Calculated properties

transition-state theory on PBEsol with r2SCAN+rVV10's prefactor gives an isolated V adatom on the bare GaN(101̄0) surface (remark: the same calculation in r2SCAN+rVV10 missed its lab check on barriers; the adatom is metastable, as it's lower once it enters or rearranges the surface; assumes that the spin changes freely along the path; functionals disagree on its spin) a hopping rate per path in the second easiest direction at 25 °C of 2e-30 s⁻¹, a hopping rate per path in the second easiest direction at 100 °C of 8.7e-22 s⁻¹, a hopping rate per path in the second easiest direction at 250 °C of 6.1e-12 s⁻¹ and a hopping rate per path in the second easiest direction at 400 °C of 1.8e-06 s⁻¹. transition-state theory on RPBE with r2SCAN+rVV10's prefactor gives Mn/NiSi(010) (single adatom, clean surface, Pnma setting with b shortest) (remark: the same calculation in r2SCAN+rVV10 missed its lab check on barriers; probably depends on the cell's size; the thin slab distorts; the surface is metastable, as it has a lower form) a hopping rate per path in the second easiest direction at 25 °C of 1.9e-10 s⁻¹, a hopping rate per path in the second easiest direction at 100 °C of 6.2e-06 s⁻¹, a hopping rate per path in the second easiest direction at 250 °C of 0.86 s⁻¹ and a hopping rate per path in the second easiest direction at 400 °C of 620 s⁻¹. transition-state theory on RPBE with PBEsol's prefactor predicts that an isolated In adatom on Rh(110) (remark: the same calculation in r2SCAN+rVV10 missed its lab check on barriers) has a hopping rate per path in the second easiest direction at 25 °C of 0.10 s⁻¹, a hopping rate per path in the second easiest direction at 100 °C of 51 s⁻¹, a hopping rate per path in the second easiest direction at 250 °C of 63000 s⁻¹ and a hopping rate per path in the second easiest direction at 400 °C of 3.2e+06 s⁻¹.